Computed values

Q: What does DFT (r2SCAN) give for a defect pair of Hf incorporated on the Al sublattice and C incorporated on the O sublattice (Hf_Al–C_O) in sapphire (Al₂O₃) (charge +1) (remark: such values missed their lab check, which had only other elements)?
A: The initial-state Al 2p core-level shift ΔEB with respect to the perfect crystal for the atom at 2.1 Å from the defect centre is 0.07 eV, the initial-state Al 2p core-level shift ΔEB with respect to the perfect crystal for the atom at 2.2 Å from the defect centre is -0.19 eV, the initial-state Al 2p core-level shift ΔEB with respect to the perfect crystal for the atom at 2.7 Å from the defect centre is -0.11 eV and the initial-state Al 2p core-level shift ΔEB with respect to the perfect crystal for the atom at 3.0 Å from the defect centre is 0.47 eV.